When BiScTe₃ (space group R3m, rhombohedral) is calculated with LDA, the ΔHf is -0.35 eV/atom.

When a neutral Ga vacancy (site 4 of 5) in Ba2InGa7 (space group P-4m2) (30-atom cell, from the pure elements) is calculated with PET-OMat-S (machine-learned potential), the defect formation enthalpy ΔHf is 1.18 eV.

We ran r²SCAN+SOC on Ga₂NTi₆ (space group P4/mmm, tetragonal) and found that its density of states within about 0.4 eV of the Fermi energy is 0.995 states/eV per atom.

When Al₃Au₂GaTi₂ (space group Fmmm, orthorhombic) is calculated with PET-MAD-S 1.6 (machine-learned potential), the ΔHf is -0.51 eV/atom.

When Sc substituting for Lu in LuPdSn (space group P31m, trigonal) (1/9 substitution) is calculated with r²SCAN+D3(BJ)+SOC, the density of states within about 0.4 eV of the Fermi energy is 0.371 states/eV per atom.

When CNSc₄(010) (space group C2/m, monoclinic) (d_slab = 6.5 Å) is calculated with r2SCAN, the work function is 3.08 eV.

We ran PET-OMAD-S (machine-learned potential) on Pd6In3Sn5 (space group Cm) and found that its volume per atom is 20.6 Å³/atom.

We ran HSE06 on ordered W₁.₅Mo₁.₅Al (space group Pmm2, orthorhombic) and found that its bulk modulus B0 is 262 GPa.

We ran PBEsol on N₆PSbZn₄ (space group Cm, monoclinic) and found that its bulk modulus B0 is 163 GPa.

We ran LDA on PdTa₅(110) (space group P4/mmm, tetragonal) (d_slab = 9.3 Å) (remark: doubtful: it includes the strain energy of another functional's geometry) and found that its surface energy per unit area is 2.83 J/m².

When F₈Zn₂Zr (space group C2/m, monoclinic) is calculated with PBEsol, the lowest optical phonon frequency at Γ (imaginary shown as negative) is 76.64 1/cm, the ε∞ (isotropic average) is 2.541 and the orientationally averaged refractive index in the long-wavelength limit is 1.594.

When Lu substituting for Y in MgP₂Pt₂Y (space group P6₃/mmc, hexagonal) (1/6 substitution) is calculated with HSE06, the density of states within about 0.4 eV of the Fermi energy is 0.286 states/eV per atom.

When HfS₂Te₂W (space group Cm, monoclinic) is calculated with rVV10, the density of states within about 0.4 eV of the Fermi energy is 0.573 states/eV per atom, the Voigt–Reuss–Hill shear modulus is 21.13 GPa, the E_VRH is 54.20 GPa, the Γ-point frequency of the computational cell's topmost phonon branch is 346.3 1/cm and the Poisson's ratio (Hill) is 0.282.

When the (110) surface of Mg4Sc5Al (space group P4/mmm) (7.4 Å film) is calculated with HISS, the density of states within about 0.2 eV of the Fermi energy is 0.886 states/eV per atom.

When the (100) surface of Ga2BN2P (space group Imm2) (9.6 Å film) is calculated with HSE06, the computed min. direct gap is 2.686 eV.

We ran vdW-DF-C09 on Ag₃Al₇(110) (space group C2/m, monoclinic) (d_slab = 11.5 Å) and found that its density of states within about 0.2 eV of the Fermi energy is 0.369 states/eV per atom.

When O substituting for F (site 1 of 3) in BiF₅Ni (space group C2/c, monoclinic) (1/20 substitution) is calculated with r²SCAN+rVV10 (remark: not the ground state), the net μ_spin per cell is 9 μB and the maximum atom-resolved spin moment is 1.911 μB.

When N₂STh₂(112̄0) (space group P3̄m1, trigonal) (d_slab = 15.9 Å) is calculated with HSE06, the ionization potential is 4.12 eV.

When a neutral Ge monovacancy in GeMnNa₂O₄ (space group Pc, monoclinic) (32-site supercell) is calculated with DD-RSH-CAM, the computed largest energy gap near the Fermi level is 5.444 eV, the computed E_LUMO − E_HOMO is 5.444 eV, the net μ_spin per cell is 16 μB and the maximum atom-resolved spin moment is 3.599 μB.

We ran PBEsol on Co₃GeY₂(101̄0) (space group P6₃/mmc, hexagonal) (d_slab = 4.5 Å) and found that its density of states within about 0.2 eV of the Fermi energy is 1.333 states/eV per atom and its maximum atom-resolved spin moment is 1.154 μB.

We ran HISS on Cu₂Fe₂Ni₂Pd (space group P1̄, triclinic) and found that its computed band gap is 0.00 eV.

We ran PBEsol on Ga₄SiSr₂Zn₃ (space group P4̄m2, tetragonal) and found that its density of states within about 0.4 eV of the Fermi energy is 0.319 states/eV per atom.

When Te substituting for Se in Cu₂InS₂Se (space group Cc, monoclinic) (1/6 substitution) is calculated with r²SCAN+rVV10, the density of states within about 0.4 eV of the Fermi energy is 0.464 states/eV per atom.

We ran HSEsol+SOC on BiTe₃Y₄ (space group Cmmm, orthorhombic) and found that its volume per atom is 28.6 Å³/atom.